First-principles data

Q: What does r2SCAN give for a Ta3Zr8SbO26(2-11) slab in P1 (remark: may be polar)?
A: The surface energy is 1.3 J/m².

Task: estimate the HSE06 result for AgInTe2 in I-42d.
Answer: theoretical least direct gap 0.99 eV
In the lab, it shows a smallest direct gap of 1.12 eV (300 K, absorption).

Task: estimate the r2SCAN+U result for Ni2La2O5 in C2/c.
Answer: theoretical least direct gap 2.44 eV and theoretical band gap with spin-orbit coupling 2.28 eV

Task: estimate the r2SCAN+rVV10 result for Ca2O2F2 in C2/c.
Answer: bulk modulus 98 GPa

Q: What does r2SCAN give for the (201) surface of Ta2N in P42/mnm?
A: The surface energy is 2.6 J/m².

Q: What does HSE06 give for Zn2GeSe4 in I-42m?
A: The theoretical band gap is 2.5 eV.

Task: estimate the r2SCAN result for Zn6TlNaK2O8 in P1.
Answer: volume 14 Å³ per atom

Q: What does r2SCAN+rVV10 give for MgP8Te in P21/m?
A: The volume is 23 Å³ per atom.

Q: What does HSE06 give for HfMo2O8 in R-3?
A: The theoretical band gap is 5.2 eV.

Task: estimate the r2SCAN+rVV10 result for HgWMoSe4 in P21/m.
Answer: magnetic moment 0.0 μB per atom

Task: estimate the linear response in PBEsol result for VB3 in R-3m.
Answer: electron-phonon coupling λ 0.32

Q: What does HSE06 give for ScSbSe3 in I4/m (carriers: electrons)?
A: The electron mass in HSE06, in the lightest direction is 0.20 mₑ, the electron mass in HSE06, in the heaviest direction is 5.10 mₑ, the assured density-of-states mass of the electrons in HSE06 is 1.63 mₑ, the complexity factor of the electrons in HSE06 is 5.2, the assured complexity factor of the electrons in HSE06 is 5.2 and the least vertical distance from the electrons' band to the next, near its edge, in HSE06 is 0.02 eV.